Computed values

According to vdW-DF-cx, H-phase Ti2AlC has a C33 of 282 GPa, a C44 of 115 GPa and a C66 of 125 GPa.

According to HSE06+D3, NaCl-type potassium bromide has a C33 of 46.6 GPa, a C44 of 4.8 GPa and a C66 of 4.8 GPa. In the lab, it shows a C44 of 5.05 GPa (single crystal, 293 K, ultrasonic).

At the MS2 level, szomolnokite (FeSO4·H2O) [C2/c, No. 15] shows a C33 of 64.7 GPa, a C44 of 22.7 GPa and a C66 of 29.7 GPa.

At the r²SCAN level, CeRhAs [Pnma, No. 62] shows a C33 of 219 GPa, a C44 of 32.8 GPa and a C66 of 38.5 GPa.

According to revPBE, LiGaO2 [Pna21] has a C33 of 144 GPa, a C44 of 48.2 GPa and a C66 of 50.6 GPa.

According to revPBE+D3, Ta2AlC MAX phase [P63/mmc] has a C33 of 363 GPa, a C44 of 174 GPa and a C66 of 119 GPa.

At the optB86b-vdW level, B2 NiAl [Pm-3m] shows a C33 of 216 GPa, a C44 of 119 GPa and a C66 of 119 GPa. When NiAl (Pm-3m) is measured, the C44 is 112 GPa (B2, single crystal, 298 K).

At the optB88-vdW level, spinel cadmium chromium selenide [Fd-3m, No. 227] shows a C33 of 89.4 GPa, a C44 of 32.6 GPa and a C66 of 32.6 GPa.

According to r2SCANh, titanium tin carbide MAX phase has a C33 of 288 GPa, a C44 of 103 GPa and a C66 of 98.7 GPa.

According to PBE+U, sursassite (Mn2Al3Si3O11(OH)3) has a C33 of 249 GPa, a C44 of 58.6 GPa and a C66 of 83.6 GPa.

According to r2SCAN+D3, rock-salt NaCl [Fm-3m] has a C33 of 66.6 GPa, a C44 of 13.9 GPa and a C66 of 13.9 GPa. Measurements on NaCl (Fm-3m) find a C44 of 12.6 GPa (rock-salt, single crystal, 293 K) and a C66 of 12.8 GPa (single crystal).

At the HSE06+D3 level, titanium nitride shows a C33 of 734 GPa, a C44 of 194 GPa and a C66 of 194 GPa. Experimentally, TiN (Fm-3m) has a C44 of 163 GPa (cubic).